DFT results

Ag3GaBi3S8 (space group R-3m), neutral O interstitial, 30-atom cell, from the pure elements by DFT-PBEsol -> E_form -0.70 eV
Sc₄ZrO (space group P1̄), neutral Sc-site vacancy (V_Sc) (14-fold site), 36 atoms/cell by r2SCAN+SOC -> D(E) averaged from about 0.4 eV below to about 0.4 eV above EF 1.060 states/eV per atom
Ti3NbPt12 (space group P4/mmm), neutral Pt-on-Ti antisite (site 1 of 2), 32-atom cell, from the pure elements by DFT-r2SCAN (remark: doubtful) -> E_form 2.77 eV
Sr₂IrO₃, thin (100)-oriented layer, slab thickness of about 7 Å, indexed in the ordered cell, Ir atoms nearest the surface replaced with Cu by DFT-HSE06 (remark: doubtful) -> magnetization M 0.08 Bohr magnetons per atom
Ir2CuO6 (space group P42/mnm) by DFT-r2SCAN -> a 4.464 Å, c-axis length 9.340 Å
Pb₆S₂SeTe₃ (space group C2/m) by DFT-PBEsol -> bulk modulus B0 51 GPa
Al₆C₃N₂ (space group R3̄m), substitutional Pb on the Al site (Pb_Al) (next to 3 C), 1 in every 18 substituted by r2SCAN+rVV10 (remark: doubtful: the moment doesn't fit the electron count, so bands are partly filled on this k-mesh) -> total magnetic moment per cell 0.625 Bohr magnetons, largest atomic spin magnetic moment 0.012 Bohr magnetons
Rh₃Sn₄(101̄1) (space group R3̄m), slab thickness = 7.0 Å by DFT-HSE06 -> work function 4.40 eV
LaRhNiP2 (space group P4/nmm), (100) surface, 10.2 Å film by DFT-r2SCAN -> work function 3.86 eV
SrLa₂S₂F₄(100) (space group I4/mmm), slab thickness = 6.0 Å by r2SCAN+SOC -> E_vac − E_CBM 2.61 eV
SrCaZnN₂ (space group I4mm) by DFT-PBEsol -> mean atomic volume 17.2 Å3/atom
La₂Sc₂Ge₂N (space group I4/mmm) by PET-OMat-S (machine-learned potential) -> lowest zone-center optical phonon frequency (negative if imaginary) 83.93 1/cm
Ti2Si (space group I4/mcm) by TM -> D(E) averaged from about 0.4 eV below to about 0.4 eV above EF 0.604 states/eV per atom
V₅Ge(010) (space group Cmmm), slab thickness = 18.4 Å by DFT-PBEsol -> work function 5.01 eV
La₂Cu₈AlIn (space group Immm) by SevenNet-0 (machine-learned potential) -> formation energy per atom -0.25 eV/atom
TiHfZrTaSe₈ (space group P2/m) by DFT (LDA) (remark: doubtful: it includes the strain energy of another functional's geometry) -> ΔH_mix relative to TiHf₂TaSe₈ (P2/m) and TiZr₂TaSe₈ (P2/m) 0.209 meV atom⁻¹